Cu2 Na2 Te4 U1 (C2/m, #12) by r²SCAN+rVV10 → Cu 3d projected DOS at the Fermi level (states/eV per Cu atom) 0.048, U 6d projected DOS at the Fermi level (states/eV per U atom) 0.075, U 5f projected DOS at the Fermi level (states/eV per U atom) 1.51, Te 5s projected DOS at the Fermi level (states/eV per Te atom) 0.003, Te 5p projected DOS at the Fermi level (states/eV per Te atom) 0.14
La1 Zr3 (P4/mmm, #123) by r2SCAN meta-GGA → La 5d projected DOS at the Fermi level (states/eV per La atom) 1.18, La 4f projected DOS at the Fermi level (states/eV per La atom) 0.19, Zr 4d projected DOS at the Fermi level (states/eV per Zr atom) 1.06
Ga1 N4 Zr6 (Cmcm, #63) by r2SCAN meta-GGA → Ga 4s projected DOS at the Fermi level (states/eV per Ga atom) 0.006, Ga 4p projected DOS at the Fermi level (states/eV per Ga atom) 0.16, Zr 4d projected DOS at the Fermi level (states/eV per Zr atom) 0.65, N 2p projected DOS at the Fermi level (states/eV per N atom) 0.12
Fe9 Ga8 Sc2 (R-3m, #166) by r2SCAN meta-GGA → Sc 3d projected DOS at the Fermi level (states/eV per Sc atom) 0.44, Fe 3d projected DOS at the Fermi level (states/eV per Fe atom) 0.52, Ga 4s projected DOS at the Fermi level (states/eV per Ga atom) 0.019, Ga 4p projected DOS at the Fermi level (states/eV per Ga atom) 0.17
Ca2 Rh1 Zn3 (R-3m, #166) by r2SCAN meta-GGA → Ca 3d projected DOS at the Fermi level (states/eV per Ca atom) 0.62, Rh 4d projected DOS at the Fermi level (states/eV per Rh atom) 0.62, Zn 3d projected DOS at the Fermi level (states/eV per Zn atom) 0.011
Sc4Ni2ZnGa (R-3m) by r2SCAN meta-GGA → Sc 3d projected DOS at the Fermi level (states/eV per Sc atom) 0.61, Ni 3d projected DOS at the Fermi level (states/eV per Ni atom) 0.56, Zn 3d projected DOS at the Fermi level (states/eV per Zn atom) 0.010, Ga 4s projected DOS at the Fermi level (states/eV per Ga atom) 0.028, Ga 4p projected DOS at the Fermi level (states/eV per Ga atom) 0.39
Co1 Ge1 La1 Si1 (P2₁/m, #11) by r2SCAN meta-GGA → La 5d projected DOS at the Fermi level (states/eV per La atom) 0.43, La 4f projected DOS at the Fermi level (states/eV per La atom) 0.081, Co 3d projected DOS at the Fermi level (states/eV per Co atom) 0.68, Ge 4s projected DOS at the Fermi level (states/eV per Ge atom) 0.037, Ge 4p projected DOS at the Fermi level (states/eV per Ge atom) 0.21, Si 3p projected DOS at the Fermi level (states/eV per Si atom) 0.23
Mg1 Zn1 (Cmmm, #65) by r2SCAN meta-GGA → Zn 3d projected DOS at the Fermi level (states/eV per Zn atom) 0.005
B1 Mg1 Pd3 (Cm, #8) by r2SCAN meta-GGA → Pd 4d projected DOS at the Fermi level (states/eV per Pd atom) 0.13, B 2p projected DOS at the Fermi level (states/eV per B atom) 0.25
Ba5 In2 Sr5 (C2/m, #12) by r2SCAN meta-GGA → Ba 5d projected DOS at the Fermi level (states/eV per Ba atom) 0.83, Sr 4d projected DOS at the Fermi level (states/eV per Sr atom) 0.62, In 5s projected DOS at the Fermi level (states/eV per In atom) 0.018, In 5p projected DOS at the Fermi level (states/eV per In atom) 0.99
Ag1 Au3 Mg5 (P6₃/mcm, #193) by r2SCAN meta-GGA → Ag 4d projected DOS at the Fermi level (states/eV per Ag atom) 0.022, Au 5d projected DOS at the Fermi level (states/eV per Au atom) 0.032
Cu1 Ni5 Te8 (F-43m, #216) by r2SCAN meta-GGA → Cu 3d projected DOS at the Fermi level (states/eV per Cu atom) 0.15, Ni 3d projected DOS at the Fermi level (states/eV per Ni atom) 0.68, Te 5s projected DOS at the Fermi level (states/eV per Te atom) 0.040, Te 5p projected DOS at the Fermi level (states/eV per Te atom) 0.50
Cu9 Ga4 Sr1 (I4/mcm, #140) by r2SCAN meta-GGA → Sr 4d projected DOS at the Fermi level (states/eV per Sr atom) 0.51, Cu 3d projected DOS at the Fermi level (states/eV per Cu atom) 0.15, Ga 4s projected DOS at the Fermi level (states/eV per Ga atom) 0.072, Ga 4p projected DOS at the Fermi level (states/eV per Ga atom) 0.69
Fr2EuAgBr6 (Fm-3m) by r²SCAN+rVV10 → Ag 4d projected DOS at the Fermi level (states/eV per Ag atom) 0.48, Eu 5d projected DOS at the Fermi level (states/eV per Eu atom) 0.027, Eu 4f projected DOS at the Fermi level (states/eV per Eu atom) 2.25, Br 4p projected DOS at the Fermi level (states/eV per Br atom) 0.21
Au2 Mg3 Pd3 (Pmmm, #47) by r2SCAN meta-GGA → Pd 4d projected DOS at the Fermi level (states/eV per Pd atom) 0.12, Au 5d projected DOS at the Fermi level (states/eV per Au atom) 0.043
Mn3ZnCN (P-3m1) by r2SCAN meta-GGA → Mn 3d projected DOS at the Fermi level (states/eV per Mn atom) 0.44, Zn 3d projected DOS at the Fermi level (states/eV per Zn atom) 0.008, C 2p projected DOS at the Fermi level (states/eV per C atom) 0.11, N 2p projected DOS at the Fermi level (states/eV per N atom) 0.15